DFT results

When the surface reaction cyclo[CCH2CH2CH(O)CHCH2CH2CH](ads) → cyclo[CCH(O)CH2CH2CCHCH2CH2](ads) + H(ads) on Ru(0001) is calculated with harmonic transition-state theory on rev-vdW-DF2 (remark: this method missed its lab check on barriers), the log10 k_f(200 °C) in s⁻¹ is 11.4, the log10 k_f(300 °C) in s⁻¹ is 11.8, the log10 k_f(400 °C) in s⁻¹ is 12.0 and the base-10 logarithm of the per-site reverse rate constant in s⁻¹ at 300 °C and unit coverages is 8.8. When the elementary step *AlF + *H → *Al + *HF over Mo(111) is calculated with harmonic transition-state theory on rev-vdW-DF2 (remark: this method missed its lab check on barriers), the log10(k_f/s⁻¹) at 200 °C, per site at unit coverages is -8.4, the log10(k_f/s⁻¹) at 300 °C, per site at unit coverages is -4.5, the log10(k_f/s⁻¹) at 400 °C, per site at unit coverages is -1.9 and the base-10 logarithm of the per-site reverse rate constant in s⁻¹ at 300 °C and unit coverages is 10.0. We ran harmonic transition-state theory on RPBE//rev-vdW-DF2 on the reaction CHC* → CH* + C* on Rh(111) precovered with 4.0 I per nm² (1.01 nm² cell) (remark: the saddle has no imaginary mode on a rigid slab; the barrier may be too low, as DFT didn't follow the whole path) and found that its log10 k_f(200 °C) in s⁻¹ is 4.9, its log10 k_f(300 °C) in s⁻¹ is 6.3, its log10 k_f(400 °C) in s⁻¹ is 7.3 and its base-10 logarithm of the per-site reverse rate constant in s⁻¹ at 300 °C and unit coverages is 3.3. We ran harmonic transition-state theory on r2SCAN+rVV10//rev-vdW-DF2 on N2H4* → NH2NH* + H* on Ir(111) already carrying 3.9 × 10¹⁴ NH/cm² (surface cell area 1.03 nm²) (remark: the same calculation in rev-vdW-DF2 missed its lab check on clean surfaces' barriers; the layer has a lower arrangement that the search missed; the search may have missed a lower arrangement of the layer) and found that its log10 k_f(200 °C) in s⁻¹ is 6.6, its log10 k_f(300 °C) in s⁻¹ is 7.5, its log10 k_f(400 °C) in s⁻¹ is 8.2 and its base-10 logarithm of the per-site reverse rate constant in s⁻¹ at 300 °C and unit coverages is 7.3.